First-principles data

formula	system	method	remark	shortest bond from adsorbate Rh to surface Al [Å]	shortest bond from adsorbate O to surface Al [Å]	shortest bond from adsorbate C to surface Al [Å]	longest C-C bond length within the adsorbate [Å]	longest C-O bond length within the adsorbate [Å]	longest Rh-C bond length within the adsorbate [Å]
Rh(acac)(cod) adsorbed on Rh(111) precovered with 11.4 Al per nm²	1.57 nm² cell, acac: acetylacetonate, cod: 1,5-cyclooctadiene	rev-vdW-DF2	a bond is so stretched that an adsorbate may be little more than its pieces; the layer has a lower arrangement that the search missed; the search may have missed a lower arrangement of the layer	2.43	1.77	2.09	1.54	1.50	2.36